Computed values

GaBP2 (P3m1), Se substituting for P (SeP) (next to 3 B and 1 Ga), under +0.5% of biaxial strain in the (0001) plane, 1 in 18 | GGA-PBEsol | a 3.509 Å | lattice parameter c 5.913 Å | average of the 4 shortest interatomic distances from the doping site 2.375 Å | ΔV/V (per-atom volumes) 0.134 %
Th2SiGe (Pmc2_1) | PET-MAD-S 1.6 (machine-learned potential) | bulk elastic modulus 93 GPa